Compound	Symmetry	Theory	a-axis lattice constant [Å]	Length of lattice vector c [Å]	ρ [g/cm3]	Mean NN distance [Å]	d_min(Zr–first shell) [Å]	Maximum first-shell Zr–neighbour separation r_max [Å]
ZrTi2Nb2N5	R3m	DFT (r2SCAN)	3.087	38.22	6.992	2.175	2.249	2.252